compound & symmetry & system & theory & remark & result \\
\hline
trigonal Hg1 Se7 Te1 Zn7 & P3m1, No. 156 & under uniaxial strain of +2% in the [0001] direction, other dimensions fixed & DFT (PBEsol) & - & total energy per atom referenced to zero strain 3.161 meV/atom; uniaxial stress σ (positive in tension) 2.221 GPa \\
tetragonal ordered Sn0.125Ge0.125Si0.75 & I-4, No. 82 & biaxial ε∥ = +2.4%, (100) plane & DFT (PBEsol) & - & total energy per atom referenced to zero strain 10.79 meV/atom; mean in-plane stress σ∥ (positive = tensile) 3.230 GPa \\
tetragonal Sr5Ag intermetallic & P4/mmm, No. 123 & biaxial ε∥ = +2%, (100) plane & DFT (PBEsol) & doubtful & total energy per atom referenced to zero strain 4.631 meV/atom \\
orthorhombic C1 Si4 Sn3 & Pmm2, No. 25 & under biaxial strain of +2% in the (001) plane, other dimensions fixed & PET-MAD-S 1.6 (machine-learned potential) & - & total energy per atom referenced to zero strain 8.536 meV/atom; mean in-plane stress σ∥ (positive = tensile) 2.976 GPa \\